DFT results

An N atom (in C6H18N3Zr; bonded to 2 C and Zr; one of 2 alike) of the adsorbed product of the step Zr(NMe2)4 → Zr(NMe2)3* + NMe2* on bare (100)-oriented germanium surface with asymmetric dimers in a primitive (2×2) pattern (surface coverage 0.78 nm⁻²) was studied in HSE06 ΔSCF on r2SCAN+rVV10 geometries (remark: its lab check passed, but had no case like this; the product may have lower forms), where its N 1s binding energy (referenced to the vacuum level of the adsorbate-free surface, calibrated to one measured line) equals 403.11 eV.

Within r2SCAN ΔSCF on r2SCAN+rVV10 geometries, a surface N atom (bonded to H and 2 Si, and to Hf of the adsorbate; 0.7 Å below the adsorbate-free surface's top heavy atom) beside intact adsorbed Hf(NMe2)4 on amorphous Si₃N₄ terminated with 4.3 F and 4.3 NH per nm² (surface coverage 0.86 nm⁻²) (remark: its lab check passed, but had no case like this; one small patch, and a learned potential made the glass; the surface is metastable, as it has a lower form) is found to have a N 1s binding energy (referenced to the vacuum level of the adsorbate-free surface, calibrated to one measured line) of 403.06 eV, a binding energy offset of the nitrogen 1s photoemission peak from the substrate's own peak of 0.25 eV, an initial-state contribution to the N 1s core-level shift relative to the substrate peak of 0.21 eV and a final-state contribution to the N 1s core-level shift relative to the substrate peak of 0.04 eV.

Within HSE06 ΔSCF on r2SCAN+rVV10 geometries, an N atom (in C6H15InN; bonded to 3 C; accepting an H bond from O) of the adsorbed product of the step O-H* + InMe2(dmp) → O-InMe(dmp)* + CH4 (dmp = 3-dimethylaminopropyl) on (0001)-oriented wurtzite-phase ZnO, surface-hydroxylated to 5.6 bridging OH groups/nm² (surface coverage 0.92 nm⁻²) (remark: its lab check passed, but had no case like this; the slab has an unscreened polarization field; the slab's own field lowers the top's lines by roughly 0.2 eV against the substrate's; the product may have lower forms) is found to have a N 1s binding energy (referenced to the vacuum level of the adsorbate-free surface, calibrated to one measured line) of 403.18 eV.

An N atom (in C6H19HfN3; bonded to H, 2 C and Hf; donating an H bond to O) of reacted Hf(NMe2)4 (split into C6H19HfN3 (with H from the slab, on Hf and O) and C2H7N (with H from the slab, with no bond to the surface)) on hydroxylated (1̄11) facet of m-HfO₂ bearing 2.3 terminal and 2.3 bridging OH groups plus 2.3 adsorbed H₂O per nm² (surface coverage 0.76 nm⁻²) was studied in HSE06 ΔSCF on r2SCAN+rVV10 geometries (remark: its lab check passed, but had no case like this; other products may be lower), where its N 1s binding energy (referenced to the vacuum level of the adsorbate-free surface, calibrated to one measured line) equals 404.98 eV.

An N atom (in C4H13N2OZr; bonded to 2 C and Zr) of the adsorbed product of the step O-Zr(NMe2)3* + H2O → O-Zr(NMe2)2(OH)* + HNMe2 (earlier: Zr(NMe2)4 binds at O-H and loses NMe2 as HNMe2) on amorphous InGaZnO₄ with a surface OH density of 6.9 nm⁻² (surface coverage 0.86 nm⁻²) was studied in r2SCAN ΔSCF on r2SCAN+rVV10 geometries (remark: its lab check passed, but had no case like this; one small patch, and a learned potential made the glass; the surface is metastable, as it has a lower form; the product may have lower forms), where its N 1s binding energy (referenced to the vacuum level of the adsorbate-free surface, calibrated to one measured line) equals 402.55 eV.

An N atom (bonded to 2 H and C, and to Ir of the surface; donating 2 H bonds to O) of intact adsorbed tBuNH2 on Ir(111), with a quarter layer of O in fcc hollows (2×2) (coverage 0.98 per nm²) was studied in PBEsol ΔSCF on r2SCAN+rVV10 geometries (remark: its lab check passed, but had no case like this), where its EB(N 1s) (EF = 0, calibrated to one experimental line) equals 399.33 eV.

Within PBEsol ΔSCF on r2SCAN+rVV10 geometries, an N atom (in H3N2; bonded to H and N, and to 2 In of the surface) of the adsorbed product of the step OH* + N2H4 → NHNH2* + H2O on hydroxylated bixbyite In₂O₃(111) surface with 3.4 bridging OH groups per nm² (surface coverage 0.56 nm⁻²) (remark: the product may have lower forms) is found to have a N 1s binding energy (referenced to the vacuum level of the adsorbate-free surface, calibrated to one measured line) of 403.40 eV.

A surface N atom (bonded to 3 Ti, and to Si of the adsorbate; 0.2 Å above the adsorbate-free surface's top heavy atom) beside the adsorbed product of the step N-H* + SiCl4 → N-SiCl3* + HCl on fully NH-covered TiN(111), with NH on the N sites that continue the bulk lattice (surface coverage 1.08 nm⁻²) was studied in r2SCAN ΔSCF on r2SCAN+rVV10 geometries (remark: its lab check passed, but had no case like this; an idealized termination; the product may have lower forms), where its EB(N 1s) (EF = 0, calibrated to one experimental line) equals 396.88 eV, its binding energy offset of the nitrogen 1s photoemission peak from the substrate's own peak equals -0.34 eV, its initial-state contribution to the N 1s core-level shift relative to the substrate peak equals -0.84 eV and its final-state contribution to the N 1s core-level shift relative to the substrate peak equals 0.50 eV.

Within PBEsol ΔSCF on r2SCAN geometries, an N atom (bonded to 6 Ti at 2.02 to 2.15 Å; 3.0 Å from the defect's centre; 2.1 Å into the electrode from the electrode's outer plane) at C on N's site (in the electrode's outer plane) in a stack of TiN(001)/m-HfO₂(010)/TiN(001) stack (remark: atoms' shifts narrowly missed their lab check; one small model of the interface; the stack has a lower, rebuilt form) is found to have a N 1s core-electron binding energy (CEBE) from the Fermi level, with one-line calibration to experiment of 397.42 eV, a N 1s core-electron binding energy (CEBE) minus its mean inside the electrode without the defect of 0.16 eV, an initial-state N 1s CLS vs. the mean electrode-interior line without the defect of 0.10 eV and a contribution of final-state effects to the nitrogen 1s XPS shift from the mean peak position inside the electrode of the defect-free system of 0.06 eV.

Within HSE06 ΔSCF on r2SCAN+rVV10 geometries, an N atom (bonded to 2 C and Si, and to Ga of the surface) of intact adsorbed SiMe2(NMe2)2 on pristine GaAs(110) (surface coverage 0.74 nm⁻²) (remark: its lab check passed, but had no case like this) is found to have a N 1s binding energy (referenced to the vacuum level of the adsorbate-free surface, calibrated to one measured line) of 404.39 eV.

An N atom (bonded to 2 C and Hf) of intact adsorbed HfCp(NMe2)3 on hydroxylated m-ZrO₂(1̄11) at a bridging OH coverage of 4.5 nm⁻² (surface coverage 0.75 nm⁻²) was studied in r2SCAN ΔSCF on r2SCAN+rVV10 geometries (remark: its lab check passed, but had no case like this; partly dissociated, with a bond stretched by over 18%; at best metastable, as a reacted form is lower; a bond of the surface opens), where its N 1s binding energy (referenced to the vacuum level of the adsorbate-free surface, calibrated to one measured line) equals 401.85 eV.

An N atom (bonded to 3 H, and to Al of the surface; donating 3 H bonds to F) of intact adsorbed NH3 on AlN(0001), with three F for every four top Al atoms (coverage 1.00 per nm²) was studied in PBEsol ΔSCF on r2SCAN+rVV10 geometries (remark: its lab check passed, but had no case like this; the slab has an unscreened polarization field; the slab's own field lowers the top's lines by roughly 0.55 eV against the substrate's; a bond of the surface opens), where its N 1s binding energy (referenced to the vacuum level of the adsorbate-free surface, calibrated to one measured line) equals 406.36 eV and its binding energy offset of the nitrogen 1s photoemission peak from the substrate's own peak equals 2.89 eV.